Calculated properties

Crystal  Case  Theory  Remark  Result
amorphous In-Ga-Zn oxide (In:Ga:Zn = 2:3:1)  O atom (bonded to 1 In and 2 Ga at 1.82 to 2.14 Å), defect-free, quenched sample 7  r²SCAN with semicore states  such values missed their lab check; a learned potential made the glass  ¹⁷O C_Q 4.15 MHz
HfO₂ (amorphous, 6.7 surface OH per nm²)  C atom (in C2H5Zn; bonded to 3 H and C) of the adsorbed product of the step O-H* + ZnEt2 → O-ZnEt* + C2H6, areal coverage of 0.84 per square nanometer  HSE06 ΔSCF on r²SCAN+rVV10 geometries  not checked against measurements; one small patch, and a learned potential made the glass; the product may have lower forms  shift in C 1s core-electron binding energy from that of C bonded to 3 H and C in gas-phase ZnEt2 -1.30 eV
Si dangling bond backed by Si_2O, with added OH, in the interface region of HfSiO₄ on a Si(001) substrate  in the silicon layer, 0.6 Å away from interface 2 with HfSiO₄, bottom (001) face  r2SCAN  one site in one model; shallow levels aren't counted; a lower structure may be missing  equilibrium charge state for any Fermi level position in the Si gap 0.00 e
antiferrodistortive SrTiO₃  magnesium-vacancy pair (Mg_{Ti}–V_{O}), charge 0, on the O site with 2 Ti at 1.96 Å and 4 Sr at 2.76 Å, atom: Mg with 5 O at 1.93 to 2.00 Å, part of the defect  r²SCAN ΔSCF  such values missed their lab check, which had only other elements; the frozen core may make Mg's shifts 10 to 20% too large  Mg 2p binding energy minus that of magnesium substituting for titanium in charge state -2 0.35 eV; initial-state contribution to the Mg 2p core-level shift relative to substitutional Mg on the Ti site in charge state -2 0.37 eV; core-hole screening contribution to the Mg 2p binding-energy shift with respect to substitutional Mg_Ti with charge -2 -0.02 eV
O vacancy near an interface of the Hf₀.₅Zr₀.₅O₂/SiO₂/Si(001) stack  2.2 Å into amorphous SiO₂ from interface 4, the lower (001) face of Si against SiO₂, site bonded to 2 Si  r2SCAN  one site in one model; a nearby site is lower; a lower state of another sort isn't counted; the same calculation in HSE06 missed its lab check  U_eff (q = +1) 0.42 eV
SiO₂ (amorphous, OH coverage 4.1 nm⁻²)  reaction O-H* + O-As(NMe2)2* → (O)2As(NMe2)* + HNMe2 (later ligand exchange; following O-H* + As(NMe2)3 → O-As(NMe2)2* + HNMe2; the grafted As is bonded to one O of the surface), cell area 1.45 nm²  HSE06-D3(BJ)//r²SCAN+rVV10 with a CCSD(T) cluster correction  r2SCAN+rVV10 missed its lab check on barriers; a lower path may exist; one patch of a glass that a learned potential made; the saddle covers only part of the step  activation energy Ea 1.13 eV; reverse activation energy relative to the adsorbed products 0.77 eV
otherwise bare Si(001) 2×1 surface whose outermost layer is Ge  reaction SnH2* → SnH* + H* (decomposition of an adsorbed fragment; the group's H moves to a surface Ge atom that is bonded to its site) bridging neighbouring atoms of two dimers in one row (Ge and Ge), cell area 2.36 nm²  r²SCAN+rVV10  not checked against measurements; the reference surface relaxed to a lower form  ΔE -0.34 eV; reaction energy (to the product, at the best site found) -0.75 eV
HCO adsorbed at Ir(111) with 2.5 nm⁻² of pre-adsorbed Me-amd  1.61 nm² cell, Me-amd: N,N'-dimethylacetamidinate  r²SCAN+rVV10//rev-vdW-DF2  the same calculation in rev-vdW-DF2 missed its lab check on clean surfaces; the clean surface's cell may differ in width  ΔE_ads relative to the clean surface (positive = weaker adsorption) 0.03 eV
amorphous In-Ga oxide (In:Ga = 1:1)  In atom (bonded to 5 O; 3.72 Å from the defect) at an O vacancy with one H 3.3 Å away (charge -1; as H on metal; the missing O was bonded to 1 In and 2 Ga; the metals nearest to the vacant site are In at 1.5 Å, Ga at 1.7 Å, Ga at 2.7 Å, Ga at 3.5 Å and In at 3.7 Å)  r2SCAN  such values missed their lab check, which had only other elements; a learned potential made the glass; metals trap two of the electrons, and in HSE06 such forms are almost never as stable as charge +1  ¹¹⁵In quadrupolar coupling constant C_Q 150 MHz; EFG tensor asymmetry 0.54
NH2 adsorbed on Ru(10-15) precovered with 0.6 cymene per nm²  1.69 nm² cell, cymene: p-cymene  rev-vdW-DF2  this method missed its lab check on clean surfaces; the search may have missed a lower arrangement of the layer; the clean surface's cell may differ in width  ΔE_ads relative to the clean surface (positive = weaker adsorption) 0.04 eV
an N vacancy near the interface of Al2SiO5 on GaN(0001)  0.8 Å into the GaN from interface 2, the N face, (000-1), of GaN against Al2SiO5, at a site bonded to 3 Ga + 1 Si  HSE06  one site in one model  net spin polarization N↑ − N↓ in charge state 0 1 μB; shortest Ga-Ga distance across the vacancy in charge state 0 2.65 angstrom; Hirshfeld spin population of the most spin-polarized atom, Ga, charge state 0 0.25 μB
indium zinc oxide (amorphous, 1 In per 1 Zn)  O atom (bonded to 2 In and 2 Zn; to 2 In and 1 Zn without the defect; 2.70 Å from the defect) at an O vacancy with one H 2.2 Å away (charge -1; as H on metal; the missing O was bonded to 2 In and 1 Zn; the metals nearest to the vacant site are Zn at 1.7 Å, In at 1.7 Å, In at 1.9 Å, Zn at 3.1 Å and Zn at 3.5 Å)  LAK on r²SCAN geometries  such values missed their lab check; a learned potential made the glass; it may ionize in a larger cell; metals trap two of the electrons, and in HSE06 such forms are almost never as stable as charge +1  ¹⁷O C_Q -2.74 MHz
S on Si's site with added H near the interface of Si4O5N2 on Si(001)  2.9 Å into the Si from interface 1  HISS  one site in one model; not checked against measurements  detachment energy of hydrogen as a free atom, with the charge state staying at +1 3.07 eV; detachment energy of hydrogen as a free atom, with the charge state staying at 0 2.92 eV; binding energy Eb with respect to a free H atom (EF at the Si VBM, Eb > 0 if bound) 2.70 eV; energy required to remove H as a free atom with EF at the center of the Si bandgap 3.07 eV; binding energy referenced to a single H atom in vacuum (n-type limit with EF at the Si CBM, positive for exothermic binding) 2.92 eV
dangling bond on an As atom bonded to three Ga, near the HfO₂–GaAs(110) interface  1.2 Å into the GaAs from interface 2, the lower (110) face of GaAs against HfO2, total charge 0, reaction: As• + NH3 → As-NH2 + H  r²SCAN+rVV10  one path at one site in one model; the released atom ends up bonded, not free; not checked against measurements  relative energy of the initial state (zero: separated neutral dangling bond and NH₃ gas molecule) -0.73 eV; final-state energy relative to the isolated neutral dangling bond and gas-phase NH₃ 1.18 eV
amorphous In-Zn oxide (In:Zn = 1:3)  O atom (bonded to 1 In and 3 Zn; 3.89 Å from the defect) at an O vacancy (charge +2; the missing O was bonded to 1 In and 3 Zn; nearest metals Zn at 2.3 Å, In at 2.3 Å, Zn at 2.6 Å, Zn at 2.7 Å and Zn at 2.7 Å)  HSE06 on r²SCAN geometries  such values missed their lab check; a learned potential made the glass  ¹⁷O C_Q 1.37 MHz
initially unpassivated GaAs(110) with oxygen adsorbed to an areal density of 0.7 atoms/nm²  reaction H2O(g) → O(surface) + H2(g), 1.35 nm² supercell  RPA@PBEsol//r²SCAN+rVV10  r2SCAN+rVV10 missed its lab check on metals; a rebuilt layer, which a real surface needn't reach  mean energy change of the reaction on going from zero to this coverage 0.78 eV
rutile TiO₂  cobalt at the titanium position, charge +1, spin 1, about C1 symmetry, nucleus: Ti with 6 O at 1.82 to 2.17 Å, 2.17 Å from the atom with the most spin  PBEsol on HSE06 geometries  not checked against measurements; this charge is never the stable one; the sign means little, as η is near 1  ⁴⁷Ti quadrupolar coupling constant 23.6 MHz
gallium zinc oxide (amorphous, 1 Ga per 1 Zn)  mean spectrum of 64 random O atoms, defects: none, broadening: 1 eV, energy calibration: ZnO peak (expt.)  LAK with a full core hole on r²SCAN geometries  such values missed their lab check; a learned potential made the glass  O K-edge absorption onset at a cross section of 0.25 Mb 532.33 eV; centre of gravity of the oxygen K-edge X-ray absorption spectrum over 528–548 eV 538.66 eV; O K-edge absorption peak energy (single peak) 534.8 eV
N at a subsurface interstitial site of the Al/Rh-terminated RhAl(110) surface  areal nitrogen concentration 1.3 nm⁻², lowest-energy configuration with the atom 2.15–4.3 Å below the surface  r²SCAN+rVV10 on rescaled rev-vdW-DF2 geometries  the same calculation in rev-vdW-DF2 missed its lab check on pure metals  reaction energy ΔE for NH₃(g) → absorbed N + 3/2 H₂(g) (ΔE < 0 exothermic) 3.76 eV; energy difference ΔE with respect to N at the surface adsorption site 2.63 eV
clean Pd(111)  surface Pd atom (bonded to H and 9 Pd, and to Si of the adsorbate; 0.1 Å above the adsorbate-free surface's top heavy atom) beside reacted SiH2Cl2 (split into Cl2Si (on Pd) and 2 × H (on Pd)), areal coverage of 0.95 per square nanometer  r²SCAN ΔSCF on r²SCAN+rVV10 geometries  its lab check passed, but had no case like this; other products may be lower  Pd 3d5/2 binding energy (referenced to the Fermi level, calibrated to one measured line) 336.11 eV; binding energy offset of the palladium 3d5/2 photoemission peak from the substrate's own peak 1.03 eV; Pd 3d5/2 core-level shift excluding final-state screening, relative to the same line of the substrate 0.40 eV; ΔBE_final(Pd 3d5/2) vs. substrate peak 0.63 eV
InN(10-10) surface without adsorbates  reaction Ga(C2H5)3(g) → Ga(C2H5)2* + C2H5* (dissociative adsorption; Ga(C2H5)2 goes to the N atom and C2H5 to the In atom) at two top atoms that face each other across a trough (bare In and bare N), 1.61 nm² supercell  rev-vdW-DF2//r²SCAN+rVV10  not checked against measurements  adsorption energy before reaction, E(adsorbed) − E(separated) -1.80 eV; overall reaction energy, from the separated reactants to the product -2.08 eV
amorphous InGaZnO4  Ga atom (bonded to 4 O; 2.88 Å from the defect) at an O vacancy with one H 2.7 Å away (charge -1; as H on metal; the missing O was bonded to 1 In and 2 Zn; the metals nearest to the vacant site are Zn at 1.2 Å, Zn at 1.8 Å, In at 2.3 Å, Ga at 2.9 Å and Ga at 2.9 Å)  r2SCAN  not checked against measurements; a learned potential made the glass; metals trap two of the electrons, and in HSE06 such forms are almost never as stable as charge +1; without the cell's charged background, about 0.2 eV higher per unit of positive charge; with the core hole its sign may differ  initial-state Ga 1s core-level binding energy shift relative to the Ga average in the defect-free film 0.17 eV; defect-induced initial-state shift in the Ga 1s binding energy of the same atom 0.16 eV
fcc Rh Σ9 (114)[1-10] symmetrical tilt grain boundary containing Sn  Rh-site substitution, solute areal density 0.82 nm⁻²  LAK + Landauer transport  the same calculation in r2SCAN missed its lab check on pure metals' clean boundaries; may not be converged  excess specific resistance relative to the clean boundary 0.048 fΩ m²; specific resistance 0.447 fΩ m²; 1 − T̄ (T̄ = mean electron transmission probability) 51.7 %; Landauer conductance per unit area 1.156 ×10¹⁵ S/m²
the transition state of the gas-phase ligand exchange Ru(Me-amd)2(CO)2 + AlCl3 → Ru(Me-amd)Cl(CO)2 + Al(Me-amd)Cl2  singlet path, step 1 of 2; Me-amd: N,N'-dimethylacetamidinate  ωB97X-D3(BJ)  -  imaginary frequency magnitude 92 1/cm; net charge of the first reactant fragment from Hirshfeld population analysis 0.36 e